Computed values

rock-salt lead selenide, N_i
functional: hybrid DFT (HSE06)
remark: a lower state may be missing; spin-orbit coupling matters here, and is left out; may be too deep; this method missed its lab check
ε(0/1-) − Ev: 0.01 eV
Ec − ε(0/1-): 0.71 eV

wurtzite zinc oxide (P63mc), Cu_Zn–Ga_Zn, lowest-energy configuration for each charge state
functional: HSEsol
remark: not checked against measurements
ε(1+/0) − Ev: 2.25 eV
pressure dependence of the (+1/0) level above EV, d(ET − EV)/dP: 0 meV/GPa
pressure coefficient of the energy separation from the (+1/0) level up to the CBM: 14 meV/GPa

zinc-blende ZnS (F-43m), Ti on Zn's site, net spin 1 μB at charge +1 and 2 μB at charge 0
functional: DFT (r2SCAN)
remark: this method missed its lab check
ε(1+/0) − Ev: 1.51 eV
Ec − ε(1+/0): 1.20 eV

bixbyite dysprosium oxide, Li_Dy, Wyckoff 8a site, 6-fold coordinated by O, mean neighbour distance 2.28 Å
functional: DD-RSH-CAM
remark: the host's gap may be too wide; 4f levels left out
ε(2+/1+) − Ev: 2.09 eV
Ec − ε(2+/1+): 4.63 eV
ε(1-/2-) − Ev: 2.45 eV
Ec − ε(1-/2-): 4.27 eV